At the DFT-r2SCAN level, V_Ge⁰ (site 1 of 2) in CFe₂Ge₂LaY (space group Cm) (28 atoms per supercell) (remark: doubtful) shows an electronic density of states near the Fermi level (within about 0.4 eV) of 0.457 states/eV per atom, a spin polarization near the Fermi level of -5.99 %, a net spin magnetization integrated over the cell of 0.312 μ_B and a maximum local spin moment of 2.485 μ_B.
At the optB88-vdW level, NbRuSi (space group P6̄2m) shows an electronic density of states near the Fermi level (within about 0.4 eV) of 0.705 states/eV per atom.